DFT results

SevenNet-l3i5 (machine-learned potential) predicts that CrHf3N4 (space group Pm-3m, cubic) has a longitudinal wave velocity of the polycrystalline aggregate of 5.522 km/s, an aggregate shear-wave velocity VS of 2.814 km/s and a Debye temperature (elastic) of 420.0 K.

Measurements on TiN (Fm-3m) find a longitudinal speed of sound of 9.4 km/s (Brillouin scattering), a transverse speed of sound of 5.72 km/s (Brillouin scattering) and a Debye temperature of 636 K (rock-salt (B1)). GFN1-xTB (tight binding) predicts that rock-salt TiN (space group Fm-3m) has a longitudinal wave velocity of the polycrystalline aggregate of 8.187 km/s, an aggregate shear-wave velocity VS of 4.300 km/s and a Debye temperature (elastic) of 684.0 K.

When unstrained GaAs (F-43m) is measured, the longitudinal speed of sound is 5.24 km/s and the transverse speed of sound is 3.35 km/s (300 K). When unstrained GaAs (zinc blende, F-43m) is measured, the Debye temperature is 360 K (calorimetric). GFN1-xTB (tight binding) gives GaAs (space group Pa-3) (on the lattice of InAs) a longitudinal wave velocity of the polycrystalline aggregate of 3.741 km/s, an aggregate shear-wave velocity VS of 2.243 km/s and a Debye temperature (elastic) of 255.9 K.

In the lab, SnTe (Fm-3m) shows a longitudinal speed of sound of 3.23 km/s (298 K), a transverse speed of sound of 1838 m/s and a Debye temperature of 184 K (from elastic constants, ultrasonic pulse echo). r²SCAN predicts that rock-salt SnTe (space group Fm-3m) has a longitudinal wave velocity of the polycrystalline aggregate of 3.654 km/s, an aggregate shear-wave velocity VS of 2.188 km/s and a Debye temperature (elastic) of 226.7 K.

Experiment gives unstrained GaSb (zincblende, F-43m) a Debye temperature of 269 K (calorimetric, low-temperature limit). r²SCAN predicts that gallium antimonide (GaSb) (in the unit cell of InSb) has a longitudinal wave velocity of the polycrystalline aggregate of 3.288 km/s, an aggregate shear-wave velocity VS of 2.307 km/s and a Debye temperature (elastic) of 227.4 K.

When Pt (Fm-3m) is measured, the longitudinal speed of sound is 4.131 km/s (298 K, quasi-isotropic), the transverse speed of sound is 1.67 km/s (polycrystal, 293 K) and the Debye temperature is 234 K (bulk value, not surface). EAM (force field) predicts that Pt (space group Fm-3m) has a longitudinal wave velocity of the polycrystalline aggregate of 4.111 km/s, an aggregate shear-wave velocity VS of 1.700 km/s and a Debye temperature (elastic) of 231.9 K.

PET-MAD-S 1.6 (machine-learned potential) predicts that HgCsF3 (space group Pm-3m, cubic) (in the unit cell of CsPbF3) has a longitudinal wave velocity of the polycrystalline aggregate of 2.608 km/s, an aggregate shear-wave velocity VS of 1.493 km/s and a Debye temperature (elastic) of 174.8 K.

PBE gives AgSe3 (space group Im-3m) a longitudinal wave velocity of the polycrystalline aggregate of 4.054 km/s, an aggregate shear-wave velocity VS of 2.104 km/s and a Debye temperature (elastic) of 251.6 K.